Crystal  Symmetry  System  Functional  Remark  Result
bare alpha-Al$_2$O$_3$ (0001)  -  Cl atom (bonded to Zr, and to Al of the surface; Cl-Zr 2.62 Å, Cl-surface Al 2.27 Å; one of 2 alike) of intact adsorbed ZrCl4, coverage 0.73 per nm²  HSE06 ΔSCF on r²SCAN+rVV10 geometries  not checked against measurements  E$_B$(Cl 2p3/2) − E$_B$(Cl 2p3/2, Cl bonded to Zr in ZrCl$_4$ gas) -1.42 eV
3C-gallium(III) phosphide  -  phosphorus–gallium divacancy, in its lowest form at each charge  r2SCAN meta-GGA  not checked against measurements  trap level E$_t$ − E$_v$ (0/2-) 0.68 eV; pressure coefficient of the energy separation from the VBM up to the (0/-2) level -70 meV/GPa; pressure coefficient of E$_C$ − ε(0/-2) 51 meV/GPa
wurtzite AlN  P63mc  Al on N's site, charge -1, spin 1/2, about Cs symmetry, nucleus: Al with 3 N at 1.87 to 1.91 Å and 1 Al at 2.27 Å, 2.27 Å from the atom with the most spin, mean of 2 alike  r²SCAN on HSE06 geometries  -  ²⁷Al nuclear quadrupole coupling constant (NQCC) 2.68 MHz; integrated spin magnetization in the atom's Voronoi volume 0.158 electrons
cubic Ti$_4$P$_3$  I$\bar{4}$3d, cubic  -  r²SCAN+rVV10//rev-vdW-DF2  not checked against measurements  formation free energy at 200 °C with harmonic phonons, referenced to solid Ti and black phosphorus -1.260 eV atom⁻¹; formation free energy at 300 °C with harmonic phonons, referenced to solid Ti and black phosphorus -1.256 eV atom⁻¹; formation free energy at 400 °C with harmonic phonons, referenced to solid Ti and black phosphorus -1.251 eV atom⁻¹
unsupported (111) nanosheet comprising 5 cationic layers of m-ZrO$_2$ (P21/c)  -  with 5 H2O taken up on each face per 49 Å² cell  r²SCAN+rVV10  not checked against measurements  surface stress along the 7.33 Å cell edge (tensile positive) 0.20 N/m; surface stress component perpendicular to the 7.33 Å axis (positive in tension) -0.91 N/m; shear surface stress along the 7.33 Å cell edge (absolute value) 0.72 N/m
GaN in the NaCl (B1) structure with 12.5% titanium on the metal sites and compensating metal vacancies on 4.17% of them  -  stress-free, one quasi-random Ga40Ti6N48 cell  DFT-LDA  not checked against measurements  a 4.187 angstrom
splitting of adsorbed SiFN(CH$_3$)$_2$ into adsorbed SiN(CH$_3$)$_2$ and one fluorine adatom on the silicon-terminated (10$\bar{1}$1) plane of hexagonal MoSi$_2$  -  -  harmonic transition-state theory on r²SCAN+rVV10//rev-vdW-DF2  the same calculation in rev-vdW-DF2 missed its lab check on barriers  log10(k$_f$/s⁻¹) at 200 °C 4.0; log10(k$_f$/s⁻¹) at 300 °C 5.8; log10(k$_f$/s⁻¹) at 400 °C 7.0; log10 of the reverse rate constant in s⁻¹ at 300 °C, per site at unit coverages 5.3
V_N–Ga_B pair in isolated 1L h-BN  -  -  rev-vdW-DF2  such values missed their lab check  trap level E$_t$ − E$_v$ (+/0) 1.09 eV; position of the +1/0 defect transition level relative to E$_{vac}$ -4.88 eV; trap level E$_t$ − E$_v$ (0/-) 3.26 eV; position of the 0/-1 defect transition level relative to E$_{vac}$ -2.71 eV
Ru(0001) with adsorbed CH$_3$CHC(O)CHCCHCHC  -  -  optB88-vdW//rev-vdW-DF2  the same calculation in rev-vdW-DF2 missed its lab check  energy of formation from CH$_4$(g), H$_2$O(g) and H$_2$(g) 6.37 eV
the reactant complex of the gas-phase ligand exchange AlF3 + AlH(CH3)2 → AlHF2 + Al(CH3)2F  -  singlet  PW6B95-D3(BJ)//ωB97X-D3(BJ)  not checked against measurements  ΔH_298 with respect to the isolated reactants -160.5 kJ/mol
cubic metallic rhodium (Rh)  Fm$\bar{3}$m, cubic  O adatom on the (111) surface, unreconstructed, with the A step (close-packed, with a square microfacet), on the vicinal (557) surface with terraces 13.1 Å wide, one O per 8.0 Å of step, with O at the step, in an hcp hollow, bonded to 2 Rh of the step's edge and 1 Rh of the terrace  RPBE on rescaled PBEsol geometries  not checked against measurements  ΔE vs. lowest-energy terrace site -0.12 eV
amorphous indium-gallium oxide (3:1 In:Ga)  -  O atom (bonded to 2 In and 1 Ga; to 3 In and 1 Ga without the defect; 2.52 Å from the defect) at an O vacancy holding one H (charge -1; as H on metal; the missing O was bonded to 2 In and 1 Ga; nearest metals In at 2.0 Å, In at 2.0 Å, In at 3.4 Å, In at 3.4 Å and In at 3.5 Å)  r2SCAN meta-GGA  not checked against measurements; a learned potential made the glass; metals trap two of the electrons, and in HSE06 such forms are almost never as stable as charge +1; without the cell's charged background, about 0.2 eV higher per unit of positive charge; with the core hole its sign may differ  ΔE$_B$(O 1s, initial state) with respect to the pristine-film O average -0.24 eV; initial-state O 1s core-level binding energy shift relative to the same atom in the defect-free structure -0.36 eV